crystal & symmetry & method & density of states within about 0.2 eV of the Fermi energy [states/eV per atom] \\
\hline
trigonal NbPd$_2$P$_2$ (niobium palladium phosphide) & P$\bar{3}$m1, no. 164 & M11-L & 0.556 \\